Calculated properties

Ga$_{2}$AgAsSe$_{2}$ in No. 119, (100) surface, 6.0 Å thick film
functional: r²SCAN+D4
remark: doubtful
work function: 4.7 eV

BiMoTi$_{4}$ in No. 12, (010) surface, 6.8 Å thick film
functional: MS-B86bl
work function: 3.3 eV

CuAg$_{3}$ in No. 129, (101) surface, 8.4 Å thick film
functional: DFT (PBEsol)
work function: 4.4 eV

Ni5GeS2 in I4/mmm, sheet, 2 layers
functional: hybrid DFT (HSE06)
work function: 5.5 eV

Al$_{4}$NiLa$_{2}$Ge$_{2}$ in No. 139, (101) surface, 8.3 Å thick film
functional: DFT (PBEsol)
work function: 3.5 eV

NbTiSi$_{4}$ in No. 12, (001) surface, 14.3 Å thick film
functional: DFT (r2SCAN)
work function: 4.4 eV

Ga$_{5}$PtRh$_{4}$ in No. 123, (110) surface, 4.1 Å thick film
functional: hybrid DFT (HSE06)
work function: 4.8 eV

Al$_{3}$ZnSc$_{3}$Ge$_{2}$ in No. 189, (10$\bar{1}$0) surface, 11.7 Å thick film
functional: DFT (LDA)
work function: 3.5 eV

Ga$_{3}$Ag$_{3}$Ca in No. 11, (001) surface, 8.9 Å thick film
functional: DFT (PBEsol)
work function: 4.2 eV

BaAgBi in P-6m2, (11-20) surface, 7.3 Å film
functional: r²SCAN+SOC
work function: 3.2 eV

TlSbO4 in Cmmm, (100) surface, 13.7 Å film
functional: DFT (LDA)
work function: 7.5 eV

Fe2Co5Ge in Pbam, (100) surface, 7.3 Å film
functional: DFT (PBEsol)
work function: 4.4 eV

Sn$_{2}$InAg$_{3}$ in No. 63, (010) surface, 8.5 Å thick film
functional: hybrid DFT (HSE06)
remark: doubtful
work function: 4.4 eV

Nb2IrCo3 in P63/mmc, (10-10) surface, 4.1 Å film
functional: SG4
work function: 4.0 eV

TaTi$_{8}$ in No. 139, (110) surface, 12.2 Å thick film
functional: DFT (r2SCAN)
work function: 4.1 eV

ZnPd$_{4}$Pt$_{4}$ in No. 139, (110) surface, 5.8 Å thick film
functional: DFT (r2SCAN)
work function: 5.2 eV

PdZr$_{2}$Si$_{2}$ in No. 71, (100) surface, 3.8 Å thick film
functional: SG4
work function: 3.7 eV

Ni2SeTe2 in P-1, (001) surface, 14.9 Å film
functional: r²SCAN+rVV10
work function: 4.8 eV

Zn$_{2}$MgSrSi$_{2}$ in No. 164, (11$\bar{2}$0) surface, 6.3 Å thick film
functional: MS-PBEl
work function: 3.9 eV

InAgCa$_{2}$, (100) film, approx. thickness: 10 Å, orientation: {110} (parent cubic basis)
functional: DFT (r2SCAN)
work function: 3.1 eV

Bi$_{3}$AsSe$_{2}$ in No. 15, (010) surface, 20.7 Å thick film
functional: hybrid DFT (HSE06)
work function: 3.7 eV

Al$_{2}$Ta$_{2}$Hf in No. 127, (101) surface, 10.8 Å thick film
functional: hybrid DFT (HSE06)
work function: 3.9 eV

SrIrBN in P4/nmm, (100) surface, 16.9 Å film
functional: hybrid DFT (HSE06)
work function: 3.7 eV

Al$_{5}$Ni$_{4}$Ti in No. 123, (101) surface, 11.2 Å thick film
functional: DFT (r2SCAN)
work function: 4.4 eV

WMoPt4, (110) film, about 8 Å thick, with V for the outermost Mo
functional: hybrid DFT (HSE06)
work function: 5.0 eV

NiNb$_{8}$ in No. 139, (110) surface, 13.5 Å thick film
functional: DFT (PBEsol)
work function: 4.7 eV

Ga$_{5}$IrZr$_{3}$ in No. 189, (10$\bar{1}$0) surface, 23.0 Å thick film
functional: hybrid DFT (HSE06)
work function: 3.6 eV

AlTaZrC in No. 186, (10$\bar{1}$0) surface, 10.9 Å thick film
functional: DFT (r2SCAN)
work function: 4.0 eV

InCu$_{2}$Pt$_{3}$ in No. 65, (010) surface, 12.1 Å thick film
functional: DFT (PBEsol)
work function: 4.9 eV

Pt$_{3}$CoFe$_{2}$ in No. 10, (001) surface, 13.0 Å thick film
functional: DFT (PBEsol)
work function: 5.3 eV

Ga$_{3}$PdPt$_{2}$Mg$_{3}$ in No. 189, (10$\bar{1}$0) surface, 12.0 Å thick film
functional: DFT (PBEsol)
work function: 4.0 eV

Ni$_{2}$PtFe in No. 139, (100) surface, 3.6 Å thick film
functional: DFT (r2SCAN)
work function: 4.9 eV